harmonic transition-state theory on optB88-vdW//rev-vdW-DF2 run on formation of cyclo[CH2CH2CHCHCH]* and H* from cyclo[CH2CH2CH2CHCH]* on the CoAl(110) facet with Al/Co termination (remark: the same calculation in rev-vdW-DF2 missed its lab check on barriers) finished: log10 of the forward rate coefficient in s⁻¹ at 200 °C = 8.5, log10 of the forward rate coefficient in s⁻¹ at 300 °C = 9.3, log10 of the forward rate coefficient in s⁻¹ at 400 °C = 10.0, log₁₀(k_−1/s⁻¹), reverse step, per site with θ = 1 for each reacting adsorbate, T = 300 °C = 6.6, log10 of the reactive sticking probability at 300 °C = 0.0
r2SCAN ΔSCF on r2SCAN+rVV10 geometries run on amorphous SiO2 with 4.1 OH groups/nm², C atom (in C16H41HfN4; bonded to 2 H, N and C; C-N 1.45 Å, C-C 1.52 Å; one of 5 alike) of reacted Hf(NEt2)4 (turned into C16H41HfN4 (with H from the slab, on O)), at a coverage of 0.34/nm² (remark: not checked against measurements; one small patch, and a learned potential made the glass; the surface is metastable, as it has a lower form; other products may be lower) finished: core-level C 1s binding-energy shift (relative to C bonded to 2 H, N and C in gaseous Hf(NEt2)4) = 0.04 eV, initial-state part of the C 1s shift (relative to C bonded to 2 H, N and C in gaseous Hf(NEt2)4) = 0.45 eV, final-state (screening) part of the C 1s shift (relative to C bonded to 2 H, N and C in gaseous Hf(NEt2)4) = -0.41 eV
DFT (LDA) run on polar orthorhombic (Pca21) HfO2 with Ca on 3.12% of the cation sites and compensating vacancies on 1.56% of the O sites, clamped to the polar phase's (001) plane at -3% biaxial strain, in its own lowest orientation, one quasi-random Hf31CaO63 cell (remark: not checked against measurements) finished: minimum pseudocubic lattice parameter = 4.831 angstrom, length of the middle pseudocubic axis = 5.030 angstrom, longest pseudocubic lattice constant = 5.247 angstrom
DD-PBE0 + transition-state theory with r2SCAN prefactors run on oxygen vacancy in amorphous Ga–Zn–O (Ga:Zn = 1:2), S7 (156-atom structural model) (remark: a learned potential made the glass; not checked against measurements; the highest saddle's energy is only estimated; corrected for the glass's own relaxation) finished: log10(D [cm²/s]) (q = +2, T = 100 °C) = -21.2, log10(D [cm²/s]) (q = +2, T = 200 °C) = -16.7, log10(D [cm²/s]) (q = +2, T = 300 °C) = -13.9, log10(D [cm²/s]) (q = +2, T = 400 °C) = -11.9
r2SCAN with a full core hole run on a-InZnO (In:Zn = 1:3), O atom (neighbours Zn at 1.89 Å (which has 4 O), Zn at 1.94 Å (4 O), Zn at 1.98 Å (4 O), Zn at 2.08 Å (4 O)), quenched, defect-free, sample ID 2, 1 eV broadening applied, energy calibrant: measured ZnO peak (remark: not checked against measurements; a learned potential made the glass) finished: O K-edge XAS peak cross-section (1st of 3 peaks) = 1.18 Mb, absolute height of the 2nd of 3 peaks in the oxygen K-edge absorption spectrum = 1.00 Mb, absolute height of the 3rd of 3 oxygen K-edge absorption peaks = 0.49 Mb
DFT-HSE06 run on β-gallium sesquioxide, substitutional As on the O site, charge +2, spin 1/2, on the O site with 3 Ga at a mean 1.91 Å, about C1 symmetry, nucleus: Ga with 4 O at 1.82 to 1.89 Å, 3.06 Å from the atom with the most spin (remark: this charge is never the stable one; the isotropic part lacks core polarization) finished: isotropic hyperfine parameter a(⁶⁹Ga) = -22.7 MHz, axial hyperfine coupling constant b of ⁶⁹Ga (with A∥ = a + 2b) = 0.74 MHz
r2SCAN+rVV10 run on tetragonal (P42/nmc) Hf0.5Zr0.5O2 with Si on 6.25% of the cation sites and uncompensated vacancies on 1.56% of the O sites, stress-free, one quasi-random Hf15Zr15Si2O63 cell (remark: the tetragonal cell is distorted, and is tetragonal only on average) finished: effective coordination number around Si = 4.0, mean bond length around Si = 1.672 angstrom, effective coordination number around Hf = 6.4, mean bond length around Hf = 2.127 angstrom, effective coordination number around Zr = 6.4, mean bond length around Zr = 2.142 angstrom
r2SCAN+rVV10 run on tetragonal Hf0.5Zr0.5O2 in P42/nmc with La at 12.5% and Si at 6.25% of the cation sites and O vacancies at 3.12% of the O sites for charge neutrality, fully relaxed Hf13Zr13La4Si2O62 supercell, one special quasi-random structure (remark: not checked against measurements; the tetragonal cell is distorted, and is tetragonal only on average) finished: isotropic aggregate bulk modulus, (KV + KR)/2 = 191 GPa, Hill average of the shear modulus, μH = 60 GPa